Experiment gives SrSO4 (Pnma) a density of 3.97 g/cm³ (celestite (barite type)). We ran r2SCAN+rVV10 on celestine (SrSO4) in Pnma and found that its ρ_calc is 4.04 g/cm^3, its ΔE vs. competing phases is -330 meV/atom and its cohesive energy is 5.22 eV per atom. We ran r2SCAN on CuAlSn2P4 in I-4 and found that its cell volume per atom is 22.0 Å³ per atom. We ran r2SCAN on NaLiZnCl4 in Pc and found that its ρ_calc is 2.14 g/cm^3, its ΔE vs. competing phases is 32 meV/atom and its cohesive energy is 3.09 eV per atom. We ran r2SCAN on Pt4SiH2 in I4/mmm and found that its heat of formation is -0.25 eV per atom. We ran r2SCAN on Li2HgSiO4 in Pnma and found that its ρ_calc is 5.65 g/cm^3, its ΔE vs. competing phases is 11 meV/atom and its cohesive energy is 4.60 eV per atom. When Ga3AsS3 in Pc is calculated with r2SCAN, the total magnetic moment per atom is 0.00 Bohr magnetons per atom. We ran r2SCAN on O-phase Ti2NbAl and found that its ρ_calc is 5.34 g/cm^3, its ΔE vs. competing phases is -11 meV/atom, its cohesive energy is 5.15 eV per atom and its DOS at EF is 0.70 per eV per atom. We ran HSE06 on Cu2In3Si6As9 in P1 and found that its cell volume per atom is 22.7 Å³ per atom. We ran PBEsol against the same structure on Li4MoO5 in P-1 (compare: structure) and found that its relative energy ΔE_PBEsol referenced to the lower-energy structure reported for the trial is 4 meV/atom. We ran PBEsol on AgMoO3 in Pm-3m (wavelength: 633, thickness: 200) and found that its colour coordinate b* is -9, its CIE 1976 a,b chroma is 11, its solar absorption efficiency of a flat surface is 51 %, its visible light transmittance of a film 200 nm thick is 2 %, its energy width of the hyperbolic regime is 0.00 eV and its variation of reflectance R with polarisation at 633 nm is 0 points. We ran HSE06 on Cs2CaGeF6 in Fm-3m and found that its total magnetic moment per atom is 0.00 Bohr magnetons per atom. We ran r2SCAN on Sc4B3C in R-3m and found that its total magnetic moment per atom is 0.00 Bohr magnetons per atom. When Na2AlBS4 in I-4 is calculated with r2SCAN, the heat of formation is -1.11 eV per atom. We ran r2SCAN on strontium thorate (SrThO3) in Pnma and found that its total magnetic moment per atom is 0.00 Bohr magnetons per atom. When Li14P2O3N6 in P-3 is calculated with HSE06, the calculated band gap is 5.24 eV. When KCuThS3 in Cmcm is calculated with r2SCAN, the static dielectric constant ε0 is 11.5.